- RhWNb₆ (I4/mmm, #139), (1 0 0) surface plane, film thickness 9.1 Å: r²SCAN+SOC workfunction 4.38 eV
- tantalum ditelluride, Nb-on-Ta substitution (Nb_Ta) in a sheet, substituted fraction x = 1/12: mBEEF workfunction 5.26 eV